{"compound": "Sn2Hf", "space_group": "I4/mmm, tetragonal", "method": "BEEF-vdW", "resistivity times mean free path, ρλ (in the basal plane) [10⁻¹⁶ Ω m²]": 9.444, "resistivity times mean free path, ρλ (along c) [10⁻¹⁶ Ω m²]": 9.920}
{"compound": "rocksalt ZrN", "system": "-1.5% uniaxial strain along [111]", "method": "DFT-r2SCAN", "resistivity times mean free path, ρλ (in the basal plane) [10⁻¹⁶ Ω m²]": 6.694, "resistivity times mean free path, ρλ (along c) [10⁻¹⁶ Ω m²]": 6.879, "energy relative to the unstrained cell [meV/atom]": 2.959, "uniaxial stress, positive in tension [GPa]": -5.122}
{"compound": "PdTiB", "space_group": "P-3m1, trigonal", "method": "DFT-PBEsol", "resistivity times mean free path, ρλ (in the basal plane) [10⁻¹⁶ Ω m²]": 7.853, "resistivity times mean free path, ρλ (along c) [10⁻¹⁶ Ω m²]": 75.36, "Poisson's ratio (Hill average)": 0.270, "longitudinal speed of sound in a polycrystal [km/s]": 6.569, "transverse speed of sound in a polycrystal [km/s]": 3.690, "elastic Debye temperature [K]": 535.5}
{"compound": "Pd3Pt", "space_group": "I4/mmm, tetragonal", "method": "DFT-r2SCAN", "resistivity times mean free path, ρλ (in the basal plane) [10⁻¹⁶ Ω m²]": 4.545, "resistivity times mean free path, ρλ (along c) [10⁻¹⁶ Ω m²]": 4.910, "energy relative to the Pm-3m structure [meV/atom]": 5.59}
{"compound": "NiRu", "space_group": "P4/nmm, tetragonal", "method": "DFT-r2SCAN", "resistivity times mean free path, ρλ (in the basal plane) [10⁻¹⁶ Ω m²]": 3.975, "resistivity times mean free path, ρλ (along c) [10⁻¹⁶ Ω m²]": 6.268}
{"compound": "Zn3AgRh2", "space_group": "P4/mmm, tetragonal", "method": "DFT-PBEsol", "resistivity times mean free path, ρλ (in the basal plane) [10⁻¹⁶ Ω m²]": 12.04, "resistivity times mean free path, ρλ (along c) [10⁻¹⁶ Ω m²]": 21.33, "Poisson's ratio (Hill average)": 0.322, "longitudinal speed of sound in a polycrystal [km/s]": 4.924, "transverse speed of sound in a polycrystal [km/s]": 2.522, "elastic Debye temperature [K]": 351.0}
{"compound": "BaN2", "space_group": "I4/mmm, tetragonal", "method": "rVV10", "resistivity times mean free path, ρλ (in the basal plane) [10⁻¹⁶ Ω m²]": 15.40, "resistivity times mean free path, ρλ (along c) [10⁻¹⁶ Ω m²]": 7.340}
{"compound": "CuPt2Zr", "space_group": "I4/mmm, tetragonal", "method": "DFT-r2SCAN", "resistivity times mean free path, ρλ (in the basal plane) [10⁻¹⁶ Ω m²]": 17.33, "resistivity times mean free path, ρλ (along c) [10⁻¹⁶ Ω m²]": 9.321}